| formula | space group | case | theory | remark | result | expt. |
|---|---|---|---|---|---|---|
| zinc-blende cadmium sulphide | - | at 6 GPa | PBEsol | doubtful | mean electronic dielectric constant ε∞ 6.320; orientationally averaged refractive index in the long-wavelength limit 2.514 | CdS (hawleyite, F-43m) at ambient pressure: refractive index 2.5 (at 589 nm); CdS (zincblende, F-43m) at ambient pressure: electronic permittivity 5.27 |
| W4S7Te | P3m1, No. 156 | - | HSE06@PBE | doubtful: the step to a band edge, which was taken from another method's bands, may not hold here | calculated energy band gap 0.90 eV | - |
| Cd2TeSe | Cm, No. 8 | +3% uniaxial strain along [010] | bond-order (force field) | - | strain energy per atom 4.267 meV/atom; uniaxial stress (tension positive) 1.480 GPa | - |
| InNaO | P4/mmm | -1.2% biaxial strain in the (001) plane | PBEsol | - | lattice parameter a 3.307 Å; c-axis length 4.442 Å; theoretical density 5.257 g/cm^3; mean nearest-neighbour (NN) spacing 2.260 Å; shortest O–neighbor distance in the first coordination shell 2.221 Å; longest center-to-vertex distance in the O coordination polyhedron 2.338 Å | - |
| Ga2AlP2As | P3m1, No. 156 | - | PBE | - | minimum optical phonon frequency ω_min at the Γ point (imaginary modes negative) 63.89 cm^-1 | - |
| 3C-SiC | F-43m | at 5 GPa | PW91 | - | static εr 10.2 | SiC (3C, F-43m) at ambient pressure: static permittivity 9.7 (298 K) |
| K5CuSb2 | R-3m, No. 166 | -1.2% biaxial strain in the (0001) plane | PBEsol | - | strain energy per atom 1.458 meV/atom; average of the two in-plane principal stresses (tension taken as positive) -0.573 GPa | - |
| Ca3PCl3 perovskite | - | - | PBEsol+D3(BJ) | - | mean electronic dielectric constant ε∞ 4.496; orientationally averaged refractive index in the long-wavelength limit 2.120; signed birefringence (nε − nω) 0.000 | - |
| Ga2AsCl | Pmn21, No. 31 | +2% biaxial strain in the (001) plane | HSE06@PBE | - | calculated energy band gap 1.27 eV | - |
| strontium gallium tantalate (Sr2GaTaO6) | I4/m, No. 87 | - | LAK | doubtful: it includes the strain energy of another functional's geometry | heat of formation -3.12 eV atom⁻¹ | - |
| Sn2SiGeO8 | Pmmm, No. 47 | +1% biaxial strain in the (001) plane | PBEsol | - | hole conductivity effective mass (directional harmonic mean) 1.663 m0; strain energy per atom 3.631 meV/atom; average of the two in-plane principal stresses (tension taken as positive) 5.694 GPa | - |
| orthorhombic calcium titanium oxide | - | +1% uniaxial strain along [001], other dimensions held | PBEsol | - | strain energy per atom 0.961 meV/atom; uniaxial stress (tension positive) 3.101 GPa | - |